3C-SiC:Bi (F-43m, [Bi] = 1.8×10²¹ cm⁻³, 3.7% of C sites), regularly spaced neutral dopants, constrained to the pristine r2SCAN cell, no SO coupling by HSE06 on r2SCAN geometries (remark: not checked against measurements) -> Fermi energy referenced to the CBM (RBA, dopant-free host, same electron density) 0.728 eV, DOS at the Fermi level in the rigid-band approximation (undoped host, same electron density) 4.2e+21 per eV per cm³